When beta-quartz SiO2 is calculated with DFT (PBE) (remark: doubtful: it includes the strain energy of another functional's geometry), the energy relative to the P3221 structure is 1.59 meV/atom.

When alpha-PbO2-type GeO2 (Pbcn) is calculated with SCAN (remark: doubtful: it includes the strain energy of another functional's geometry), the energy relative to the P3221 structure is -59.04 meV/atom.